Calculated properties

At the PBEsol level, CuAgHf4(100) surface in C2/m (d_slab = 5.7 Å) shows an average nearest-neighbor distance ⟨d_NN⟩ of 2.775 Å, an extent of the slab's atomic coordinates along the surface normal of 3.361 Å and a minimum distance between any two atoms of 2.759 Å.